First-principles data

Crystal, Symmetry, Theory, Remark, Result
Co5GaAl4, "P4/mmm, #123", r²SCAN, -, resistivity times mean free path along worst axis 27.1 ×10⁻¹⁶ Ω m²
C10H8N4I4, "P-1, #2", HSE, -, calculated band gap 1.99 eV
LaSc2Zn6, "P6/mmm, #191", r²SCAN, -, reflectance (450 nm) 53 %; reflectance (550 nm) 51 %; reflectance (633 nm) 59 %; reflectance (650 nm) 60 %
C12H8CuIN2, P-1, r2SCAN+rVV10, -, "electrons per atom (filled shells, N 2p) 3.3; band centre from the valence band top (filled shells, N 2p) -5.77 eV; electrons per atom (filled shells, H 1s) 0.6; band centre from the valence band top (filled shells, H 1s) -7.31 eV; electrons per atom (filled shells, Cu 3d) 9.8; band centre from the valence band top (filled shells, Cu 3d) -1.19 eV"
La2Co2Cu, "Immm, #71", r²SCAN, -, "electrons per atom (filled shells, La 5d) 2.5; band centre from the Fermi level (filled shells, La 5d) -2.16 eV; electrons per atom (filled shells, La 4f) 0.2; band centre from the Fermi level (filled shells, La 4f) -1.56 eV; electrons per atom (filled shells, Co 3d) 7.8; band centre from the Fermi level (filled shells, Co 3d) -1.97 eV"
LaHfCuAs3, "P2_1/m, #11", r²SCAN, -, permittivity at 633 nm (ε1) 5.6; permittivity at 633 nm (ε2) 12
CsLiFeS2, "Cmme, #67", r²SCAN, -, energy above hull 0.0 meV/atom; cohesive energy 3.78 eV/atom; density 3.69 g/cm³
Sr4NiSn8, "Pmm2, #25", r²SCAN, -, states at the Fermi level 0.54 per eV per atom
Fe3Ir, "Pmmn, #59", r²SCAN, -, elastic constant (C44) 25.6 GPa; elastic constant (C55) 86.7 GPa; elastic constant (C66) 58.1 GPa
LiY3GeS7, P63, HSE, -, calculated band gap 3.12 eV
Ca5Rh2Sb, I4/mcm, r²SCAN, -, mean Bader charge (Ca) 1.27 e; mean Bader charge (Rh) -2.06 e; mean Bader charge (Sb) -2.22 e
BaMnSb2, "I4/mmm, #139", r2SCAN+rVV10, -, states at the Fermi level 0.12 per eV per atom
La6AsP3Se2, "C2/m, #12", r2SCAN+rVV10, "metallic, and in good metals electrons carry most of the heat", bulk over shear modulus 1.71; longitudinal sound speed 4.90 km/s; transverse sound speed 2.81 km/s; mean sound speed 3.12 km/s; Debye temperature 306 K; minimum lattice thermal conductivity 0.63 W/(m K)
CsCuInBr6, "P1, #1", r2SCAN+rVV10 shifted to the HSE06 gap, -, calculated onset above band gap 0.03 eV; onset of direct absorption at 10 per μm 2.35 eV; direct absorption at 589 nm 8.4 per μm; efficiency of an ideal solar cell 0.5 μm thick by direct absorption 22.6 %
Sr2H3I, "P-3m1, #164", r2SCAN shifted to the HSE06 gap, -, onset of direct absorption at 1 per μm 3.59 eV; calculated onset above band gap 0.60 eV; onset of direct absorption at 10 per μm 3.88 eV; direct absorption at 589 nm 0.00 per μm; efficiency of an ideal solar cell 0.5 μm thick by direct absorption 0.7 %
Pd3Bi2, "Ibam, #72", r²SCAN, -, mean Bader charge (Pd) -0.32 e; mean Bader charge (Bi) 0.48 e
Y2CP, "P1, #1", r²SCAN, -, nearest neighbours (C–C) 1.40 Å; nearest neighbours (Y–C) 2.35 Å; nearest neighbours (Y–P) 2.70 Å
YScCS, "P6_3mc, #186", r²SCAN, -, formation energy -1.49 eV per atom
NbW2Mo8, "C2/m, #12", r²SCAN, -, absorption of a small sphere in water (400 to 700 nm) 9.5 μm²/μm³; absorption of a small sphere in water (700 to 1350 nm) 4.3 μm²/μm³
Ti6RhTe2, "P-62m, #189", r²SCAN, -, elastic constant (C11) 212 GPa; elastic constant (C12) 108 GPa; elastic constant (C13) 89.0 GPa; elastic constant (C33) 192 GPa; elastic constant (C44) 70.1 GPa
BaAg2SiSe2S2, "Fmm2, #42", r2SCAN+rVV10, -, field gradient Vzz (Si) -1.23 ×10²¹ V/m²; field gradient's asymmetry (Si) 0.15; field gradient Vzz (Se) 21.9 ×10²¹ V/m²; field gradient's asymmetry (Se) 0.77; field gradient Vzz (S) 9.34 ×10²¹ V/m²; field gradient's asymmetry (S) 0.83
Ba2BeSb2, "Ibam, #72", r2SCAN+rVV10, -, "electrons per atom (filled shells, Ba 5p) 6.0; band centre from the valence band top (filled shells, Ba 5p) -13.65 eV; electrons per atom (filled shells, Sb 5s) 1.6; band centre from the valence band top (filled shells, Sb 5s) -8.60 eV; electrons per atom (filled shells, Sb 5p) 4.4; band centre from the valence band top (filled shells, Sb 5p) -1.72 eV"
Sc3Zr2TaN6, C2/m, r²SCAN, -, wavelength (dip in reflectance) 410 nm; reflectance (dip in reflectance) 10 %
Sc2BiAs, "P6_3/mmc, #194", r²SCAN, -, reflectance (450 nm) 51 %; reflectance (550 nm) 45 %; reflectance (633 nm) 42 %; reflectance (650 nm) 42 %